Calculated properties

a vacuum-separated HfO₂ (100) slab containing 3 cation planes and constructed from the non-centrosymmetric orthorhombic structure (space group Pca2_1) (polar axis: c, adsorbates: none) was studied in r²SCAN+rVV10 (remark: not checked against measurements; it may have no barrier to the lower form; only metastable), where its surface stress f along the 5.01 Å cell axis (f > 0 for tension) equals -2.85 N/m, its surface stress component perpendicular to the 5.01 Å axis (positive in tension) equals 0.79 N/m and its surface shear stress magnitude along the 5.01 Å cell vector equals 0.01 N/m.